First-principles data

ordered ZnS0.25Se0.5Te0.25 (Pmm2) was studied in r2SCAN, where its density equals 5.165 g/cm³, its mean distance to the nearest neighbour equals 2.448 Å, its lattice constant a equals 4.047 Å, its lattice constant b equals 4.048 Å, its lattice constant c equals 11.36 Å and its mean distance from the Zn site to its 4 nearest neighbours equals 2.475 Å.
Within rVV10, Cd1 F1 O2 Sb1 (P21/m) ((100) biaxial strain, ε = +1%) is found to have an energy relative to the unstrained cell of 1.212 meV/atom and a mean in-plane stress, positive in tension of 1.205 GPa.
Within HSE06, Cs2WO2S2 (C2/c) is found to have a mean distance from W to its 2 nearest neighbours of 1.750 Å.
Within PBEsol, Ga2 O6 Sr3 (I4/mmm) is found to have an energy of formation of -2.49 eV per atom.
Within SevenNet-0 (machine-learned potential), Nb1 O4 Ti1 (I-4m2) (-2% strain applied along the [001] axis) (remark: without LO-TO splitting) is found to have a top optical phonon of 457 cm⁻¹.
Mo1 Si2 Ta1 (Pmm2) was studied in PET-MAD-S 1.6 (machine-learned potential) (remark: doubtful: it relaxed to a cell whose proportions differ from the given one's by over 8%), where its bulk modulus equals 185 GPa.
YIr2Zn (R3m) was studied in PBEsol, where its lowest optical phonon at the zone centre (negative if imaginary) equals 83.65 cm⁻¹.
Within HSE06, B19 TiNi (Pmma) is found to have a lowest optical phonon at the zone centre (negative if imaginary) of 108.8 cm⁻¹.
Within evGW0@r2SCAN, ordered Ge0.75Si0.25 (R3m) (+2% (0001) biaxial strain, out-of-plane dimension fixed) is found to have a theoretical band gap of 0.75 eV.
ordered In0.5Ga0.5S0.5Se0.5 (P63mc) ([1-100]–[0001] shear strain: +0.75%) was studied in HISS, where its theoretical smallest direct gap equals 2.013 eV.
Within r2SCAN, Rb2MgSnSe4 (I-4) is found to have a static permittivity of 9.4.
TiS2 (C2/m) (on the lattice of ZrS2) was studied in evGW0@r2SCAN, where its theoretical smallest direct gap equals 1.455 eV.
Mo2 Ta3 Ti1 (P4/mmm) was studied in HISS+SOC, where its theoretical band gap equals 0.00 eV.
NaZnSeH (R-3m) (-1.5% biaxial strain in the (11-20) plane) was studied in HSE06, where its theoretical smallest direct gap equals 3.298 eV.
Within HSE06, MnGa2In6 (P-62m) is found to have a volume of 23.8 Å³ per atom.
Within HSE06, Mg1 Se4 W1 (C2/c) is found to have a theoretical band gap of 0.59 eV.